First-principles data

We ran r2SCAN on ordered Al2CSe0.5S0.5 in I-4, #82 and found that its mean phonon frequency (Al) is 338 cm-1, its mean phonon frequency (C) is 629 cm-1, its mean phonon frequency (Se) is 177 cm-1 and its mean phonon frequency (S) is 271 cm-1.
We ran r²SCAN+SOC on hole carriers in vacancy-ordered double perovskite Br6Cs2Te and found that its Seebeck coefficient at 900 K (doping 1e+18 per cm³) is 755 μV/K, its Seebeck coefficient at 900 K (doping 1e+19 per cm³) is 557 μV/K, its Seebeck coefficient at 900 K (doping 1e+20 per cm³) is 357 μV/K and its Seebeck coefficient at 900 K (doping 1e+21 per cm³) is 151 μV/K.
We ran r2SCAN on CsNaO3Ti in Cmcm, #63 and found that its vibrational free energy (50 K) is 56 meV/atom, its vibrational free energy (100 K) is 53 meV/atom, its vibrational free energy (200 K) is 40 meV/atom, its vibrational free energy (298 K) is 18 meV/atom, its vibrational free energy (600 K) is -86 meV/atom and its vibrational free energy (1000 K) is -281 meV/atom.
We ran r²SCAN+SOC on free carriers (electrons) in AgAuSe3Te in P21/m, #11 (remark: The undoped crystal's own electrons and holes change the coefficient by 10 μV/K or more up to 10¹⁹ per cm³ at 300 K, up to 10²⁰ at 600 K and up to 10²⁰ at 900 K, and the second set's often at heavier doping and lower temperature too. Those values, of which some even have their sign reversed, hang on the overlap, and on giving electrons and holes the same relaxation time. r2SCAN can close a real gap. HSE06 gives these bands a gap of 0.28 eV) and found that its highest power factor over relaxation time (with a coefficient of at least 100 microvolt per K, 600 K) is 24 ×10¹⁰ W/(m K² s).
When O2ScTeY in P21/m, #11 is calculated with r2SCAN, the highest polar longitudinal frequency is 603 cm-1.
We ran r²SCAN+rVV10 on BaP2Si in C2/c, #15 (at 300 K) and found that its lattice thermal conductivity is 1.1 W/(m K), its isotopically pure lattice thermal conductivity is 1.1 W/(m K), its lattice thermal conductivity in 100 nm grains is 0.91 W/(m K), its lattice thermal diffusivity is 0.74 mm²/s, its isochoric heat capacity is 1.47 MJ/(m³ K) and its heat capacity weighted anharmonic linewidth percent of frequency is 3.6.
When Ca5N6Si2 in C2/c, #15 (at 600 K) is calculated with r2SCAN, the lattice thermal conductivity is 1.6 W/(m K), the isotopically pure lattice thermal conductivity is 1.6 W/(m K), the lattice thermal conductivity in 100 nm grains is 1.6 W/(m K), the lattice thermal diffusivity is 0.61 mm²/s, the isochoric heat capacity is 2.66 MJ/(m³ K) and the heat capacity weighted anharmonic linewidth percent of frequency is 5.4.
When ClLuO3Se in Pnma, #62 is calculated with r2SCAN, the rms displacement along one axis at 298 K (Lu) is 0.085 Å, the rms displacement along one axis at 298 K (Se) is 0.093 Å, the rms displacement along one axis at 298 K (Cl) is 0.139 Å and the rms displacement along one axis at 298 K (O) is 0.120 Å.